Computed values

With DFT (PBEsol), we obtain for a neutral interstitial carbon atom (Cᵢ) in Nb₃Ru (space group Pm3̄n) (32-atom supercell) a density of states N(E) averaged over approximately E_F ± 0.4 eV of 0.762 states/eV per atom.